Simulation summary

Sc3In3N2O2F20 in P1
functional: r²SCAN
shear modulus: 21 GPa
Young's modulus: 45 GPa

tetragonal BiCoO3
functional: r2SCAN+U
shear modulus: 39 GPa
Young's modulus: 102 GPa

VBrF2 in P4/mmm
functional: r2SCAN+U
formation energy: -2.38 eV/atom

Pt3GeSe5 in P-1
functional: r2SCAN+rVV10
density: 9.46 g/cm³
energy above competing phases: 79 meV/atom
cohesive energy: 4.42 eV/atom
states at Fermi level: 0.11 per eV per atom

Sr3Sc3Sb4 in Cm
functional: r²SCAN
formation energy: -1.02 eV/atom

MgCdZnO3 in P21
functional: r²SCAN
magnetic moment: 0.00 μB/atom

BaCuGaP2 in P21/c
functional: HSE06
volume: 20.6 Å³/atom

TeI4 in C2/c
functional: r2SCAN+rVV10
magnetic moment: 0.00 μB/atom

KBa5Fe7O16 in I-4
functional: r2SCAN+U
magnetic moment: 0.17 μB/atom

MgBeSe2 in I-42d
functional: r²SCAN
density: 3.72 g/cm³
energy above competing phases: 44 meV/atom
cohesive energy: 3.80 eV/atom

MoSi2O6 in C2/m
functional: HSE06
calculated band gap: 1.51 eV

CoPd2O2 in P-3m1
functional: r²SCAN
magnetic moment: 0.29 μB/atom

Ag3(PF6)Te in R-3
functional: r²SCAN
density: 5.65 g/cm³
energy above competing phases: 14 meV/atom
cohesive energy: 3.55 eV/atom

SnVF4 in C2/c
functional: r2SCAN+U+rVV10
volume: 13.4 Å³/atom

Li3MnO2F2 in Cc
functional: r2SCAN+U
calculated band gap: 1.65 eV

AgCu2SbS4(2 1 1) slab in I-42m
functional: r2SCAN+rVV10
surface energy: 0.53 J/m2

Ru2WO7 in P21/c
functional: r2SCAN+rVV10
calculated band gap: 0.33 eV

MnF3 in Pm-3m
functional: r²SCAN
magnetic moment: 1.00 μB/atom

Zn2Sb2S5 in Pm
functional: r2SCAN+rVV10
density: 4.26 g/cm³
energy above competing phases: 33 meV/atom
cohesive energy: 3.28 eV/atom

Sn2Nb2O5 in P-1
functional: r2SCAN+rVV10
density: 5.48 g/cm³
energy above competing phases: 71 meV/atom
cohesive energy: 6.07 eV/atom
states at Fermi level: 0.06 per eV per atom

Mn3SiO8 in Pmc21
functional: r2SCAN+U
formation energy: -2.10 eV/atom

Co2Pd14S7(0 1 0) slab in Fmm2
functional: r²SCAN
surface energy: 1.08 J/m2

SiB5C in Cm
functional: HSE06
calculated band gap: 3.07 eV

Rb3Ba7Ni5Ir5O30 in R3m
functional: r²SCAN
calculated least direct gap: 0.38 eV